DFT results

Within PBE, a neutral Sc vacancy (site 3 of 3) in Sc$_5$N$_4$P [R$\bar{3}$m, No. 166] (30 atoms per supercell, pure elements as reference) is found to have a formation energy of 6.19 eV.